According to r2SCAN, LiMnN in P4/mmm has a net spin moment of 0.00 μB per atom.
According to r2SCAN, Y3Sc3Ni2 in Pmc21 (remark: the magnetic order is undecided) has a net spin moment of 0.09 μB per atom.
According to HSE06, BaZn(CN2)2 in I-42d has a computed band-gap energy of 5.05 eV.
According to r2SCAN+rVV10, the (102) surface of HgCd3Te4 in I-42m has an IP of 5.39 eV.
According to r2SCAN+U+rVV10, CaNi4O8 in R-3m has a modulus of rigidity of 60 GPa and a modulus of elasticity in tension of 153 GPa.
At the r2SCAN level, LiNb8O10 in Pmmm shows a compression modulus of 234 GPa.
At the r2SCAN level, barium digermanide in P4332 shows a density ρ of 5.60 g/cc, a decomposition energy (negative if stable) of 50 meV atom⁻¹ and a cohesive energy of 3.85 eV/atom. When BaGe2 (orthorhombic BaSi2 type, Pnma) is measured, the density is 5.14 g/cm³.
According to HSE06, Rb2Cu2HfTe4 in P42/mcm has a computed band-gap energy of 2.05 eV.